We ran HSE on orthorhombic Ag1 Br5 Ca1 Na2 (Cmc2_1) and found that its calculated E_g (direct) is 4.10 eV and its calculated energy gap including spin-orbit interaction is 4.07 eV.
We ran GW (G0W0 from r2SCAN) on monoclinic K1 Nd1 O3 Pd1 (C2/m) (remark: 4f levels left out) and found that its calculated E_g (direct) is 2.76 eV, its QP renormalization factor Z_VBM is 0.73 and its Z(CBM) is 0.75.
When rhombohedral Cl3 I3 K1 Ta1 (R3m) is calculated with r2SCAN+rVV10, the calculated E_g (direct) is 1.37 eV and the calculated energy gap including spin-orbit interaction is 1.05 eV.
We ran r²SCAN on Cs3Hg2F7 (I4/mmm) and found that its calculated E_g (direct) is 3.47 eV and its calculated energy gap including spin-orbit interaction is 1.78 eV.
When Ca2CuNSe (P4/mmm) is calculated with HSE, the calculated E_g (direct) is 2.30 eV and the calculated energy gap including spin-orbit interaction is 1.43 eV.
We ran HSE on cubic Cd3 Mg1 Te4 (P-43m) and found that its calculated E_g (direct) is 2.00 eV, its calculated energy gap including spin-orbit interaction is 1.70 eV and its calculated direct band gap with SOC is 1.70 eV.
We ran HSE on trigonal Bi2 Mg4 O9 (P-3c1) and found that its calculated E_g (direct) is 2.85 eV, its calculated energy gap including spin-orbit interaction is 2.87 eV and its calculated direct band gap with SOC is 2.87 eV.
We ran r2SCAN+rVV10 on orthorhombic Bi2 Pd1 Sr3 (Pnma) and found that its calculated E_g (direct) is 0.15 eV and its calculated energy gap including spin-orbit interaction is 0.06 eV.